Computed values

r²SCAN-D4//ωB97X-D3(BJ) gives the gas-phase ion-pair formation e⁻ + Ru(C4H6)(CO)2 → Ru(CO)2⁻ + 1,3-C4H6⁺ + e⁻ (ligand: butadiene) (remark: not checked against measurements) a thermochemical onset at 0 K of 9.90 eV. CCSD(T)//ωB97X-D3(BJ) predicts that the gas-phase dissociative ionization e⁻ + Sr(allyl)2 → Sr(allyl)⁺ + allyl + 2 e⁻ (remark: not checked against measurements) has a thermochemical onset at 0 K of 7.40 eV. PBE0-D3(BJ)//ωB97X-D3(BJ) gives the gas-phase dissociative electron attachment e⁻ + TaCpCl4 → TaCpCl3 + Cl⁻ (remark: not checked against measurements) a thermochemical onset at 0 K of -0.20 eV. B2GP-PLYP-D3(BJ)//ωB97X-D3(BJ) predicts that the gas-phase ion-pair formation e⁻ + i-C3F7 → CF3CF⁻ + CF3⁺ + e⁻ (parent molecule: heptafluoroisopropyl radical) (remark: not checked against measurements) has a thermochemical onset at 0 K of 10.93 eV.